DFT results

According to HSE06, Pb2Mo3O8 (space group R3m) has a calculated least direct gap of 2.18 eV.

At the HSE06 level, Ga2Se5 (space group C2/m) shows a calculated least direct gap of 2.25 eV and a calculated band gap with spin-orbit coupling of 1.83 eV.

At the HSE06 level, VS (space group Pmmn) shows a calculated least direct gap of 2.37 eV.

According to HSE06, SiTe2 (space group Ibam) has a calculated least direct gap of 0.89 eV.

According to HSE06, SrW2O7 (space group P-1) has a calculated least direct gap of 3.97 eV.

At the HSE06+D3 level, ordered NaIn0.5Ga0.5Te2 (space group I-4) shows a calculated least direct gap of 2.29 eV and a density of 4.67 g/cm³.

At the HSE06+D3 level, Bi2S3 (space group R-3m) shows a calculated least direct gap of 1.11 eV, a calculated band gap with spin-orbit coupling of 0.40 eV, a density of 6.90 g/cm³ and an energy above competing phases of 49 meV/atom. In the lab, Bi2S3 (Pnma) shows a smallest direct gap of 1.7 eV (electrodeposited film) and a band gap of 1.3 eV (direct). In the lab, Bi2S3 (bismuthinite, Pnma) shows a density of 6.78 g/cm³.

According to HSE06, ZnBe3Te4 (space group Pmn2_1) has a calculated least direct gap of 2.79 eV.

According to HSE06, KCa2PdSbO6 (space group C2/c) has a calculated least direct gap of 3.74 eV.

According to HSE06, monoclinic LaTaO4 has a calculated least direct gap of 5.24 eV, a calculated band gap with spin-orbit coupling of 5.08 eV, a density of 7.79 g/cm³ and an energy above competing phases of -54 meV/atom.

According to HSE06, NaDyO2 (space group I4_1/amd) (remark: 4f levels left out) has a calculated least direct gap of 5.87 eV.

According to HSE06, LuCuO2 (space group R-3m) has a calculated least direct gap of 4.08 eV and a calculated band gap with spin-orbit coupling of 3.90 eV.